(Be, Ge)-codoped w-AlN with Be on 8.33% and Ge on 8.33% of cation sites, 0 GPa, one Al40Be4Ge4N48 quasirandom supercell, lowest of the unconstrained ferroelectric switching paths found, 48 formula units by r2SCAN+rVV10 -> VTS per cation 20.84 Å³, c/a at the transition state 1.622, computed band gap (at the transition state) 3.5 eV
HfO2/SiO2 gate stack on Si0.5Ge0.5(001) biaxially strained to Si, O atom (bonded to 2 Si at 1.65 to 1.66 Å with an angle of 160°; 2.8 Å from the defect's centre; 2.4 Å into the amorphous SiO2 from the Si0.5Ge0.5/SiO2 interface at the channel's upper face) at a Si dangling bond (backed by one Ge, one O and one Si) with added OH (charge 0; 0.2 Å into the amorphous SiO2 from the Si0.5Ge0.5/SiO2 interface at the channel's upper face) in a stack by HSE06 ΔSCF (remark: atoms' shifts narrowly missed their lab check; one small model of the interface; the alloy is an ordered stand-in) -> O 1s XPS chemical shift from the mean line inside the amorphous SiO2 on the top face of the channel in the defect-free stack 0.27 eV
amorphous HfO2 surface with OH at an areal density of 6.7 nm⁻², C atom (bonded to 3 H and N; one of 2 alike) of intact adsorbed SiH3(NMe2), adsorbed at an areal density of 0.84/nm² by r2SCAN ΔSCF on r2SCAN+rVV10 geometries (remark: its lab check passed, but had no case like this; one small patch, and a learned potential made the glass) -> EB(C 1s) (adsorbate-free surface E_vac = 0, calibrated to one experimental line) 290.48 eV
bare silicon (100) with p(2×2) dimer buckling, one impact of a neutral 5 eV F atom, 0° off normal, aimed 0.1 Å from the uppermost Si, initial line of flight 0.10 Å from top Si and 1.82 Å from Si at depth 1.4 Å, T_sub = 0 K, depth w.r.t. the uppermost host atom (+ below, − above) by r2SCAN molecular dynamics (remark: the total energy wasn't well conserved; one trajectory, not a mean) -> potential energy change at 94.4 fs 2.29 eV, potential energy change at 127.4 fs 1.91 eV, potential energy change at 169.5 fs 0.52 eV, potential energy change at 217.5 fs 0.45 eV, potential energy change at 237.3 fs -0.28 eV, potential energy change at 297.3 fs -0.77 eV
the aqueous cleavage of the Si-O bond of Si(OH)2F-OSi(OH)3 (a cluster model of SiO2) by water, no further explicit waters, etchant at 1 mol/L, associative path by ωB97M-V/SMD//B3LYP-D4 (remark: this method missed its lab check) -> electronic energy ΔE of the prereaction complex referenced to the free reactants -33.8 kJ/mol, electronic energy change from the separated reactants to the first transition state (forming the Si-O bond) -2.7 kJ/mol, electronic energy ΔE of the addition intermediate referenced to the free reactants -5.6 kJ/mol, electronic energy of TS2 (Si-O bond cleavage and H transfer) relative to the separated reactants 88.4 kJ/mol, Eel(product complex) − Eel(separated reactants) -13.9 kJ/mol
HfZrO4 (Pc), Ta on Hf's site next to Y on Zr's site, polar orthorhombic phase, Hf and Zr in alternate (001) planes, charge -1, spin 1/2, about C1 symmetry, nucleus: Y with 7 O at 2.19 to 2.37 Å, part of the defect, 3.71 Å from the atom with the most spin by DD-PBE0 on HSE06 geometries -> net spin within the atom's Voronoi cell 0.000 electrons
Ir (Fm-3m, #225), Mn_Ir + C_i defect complex, supercell of 108 sites, pair distance 4.32 Å, 1 shared host neighbour, C with 6 neighbouring Ir by PBEsol on rescaled r2SCAN geometries (remark: not checked against measurements; the functionals find different magnetic states) -> E_bind (> 0 attractive, < 0 repulsive) 0.059 eV
amorphous In-Ga-Zn oxide (In:Ga:Zn = 3:2:1), In atom (bonded to 6 O; 3.31 Å from the defect) at interstitial H (charge +1; as a hydroxyl; nearest metals Zn at 2.3 Å, Ga at 2.4 Å, In at 2.6 Å, Ga at 3.0 Å and In at 3.0 Å) by r2SCAN meta-GGA (remark: such values missed their lab check, which had only other elements; a learned potential made the glass) -> nuclear quadrupole interaction constant C_Q(¹¹⁵In) 224 MHz, ηQ 0.68
2×1 reconstruction of the clean Si(001) surface, reaction AsH3(g) → AsH2* + H* (dissociative adsorption; AsH2 goes to the As atom and H to the Si atom) at the two atoms of one dimer (bare Si and bare As), 2.36 nm² slab cell by RPBE//r2SCAN+rVV10 (remark: not checked against measurements; the adsorbed state is at another site) -> E_ads before reaction (negative = bound) -0.44 eV
wurtzite CdSe (P63mc) with In on 6.25% of the Cd sites (1.1×10²¹ cm⁻³), periodic array of neutral dopants, at the undoped r2SCAN+rVV10 lattice, no spin-orbit coupling by r2SCAN meta-GGA (remark: not checked against measurements) -> EV(doped) − EV(undoped) with the host cores aligned -0.046 eV, fraction of spectral weight preserved at the valence band edge 94 %, In share of the VB edge 0.2 %, doping-induced conduction band edge shift (aligned at the host cores) -0.212 eV, band-unfolding weight of the CBM state 92 %, CBM weight on In 14 %
α-cristobalite SiO2(101) with 4.9 single silanols per nm², band of the rock of CH3 bonded to N (mixed with the N-C stretch of CH3 bonded to N; antisymmetric deformation of CH3 bonded to N; the highest in wavenumber of 3 such; one mode per cell) at the reacting site after the step O-Hf(C5H5)(NMe2)2* → O-HfH(C5H5)(NMe2)* + MeN=CH2 (earlier: HfCp(NMe2)3 binds at O-H and loses NMe2 as HNMe2), 1.6 nm² cell by r2SCAN+rVV10 (remark: the product may have lower forms) -> fraction of the band's vibrational character from the assigned motion 52 %
B on Si's site with added H near the interface of nitrided SiO2 on the polar faces of 4H-SiC, 3.7 Å into the 4H-SiC from interface 1, the Si face, (0001), of 4H-SiC against nitrided SiO2 by TASK (remark: one site in one model; one charge is only metastable; the same calculation in HSE06 missed its lab check) -> trap energy ET − EV for the 0/-1 transition, with EV of 4H-SiC 3.31 eV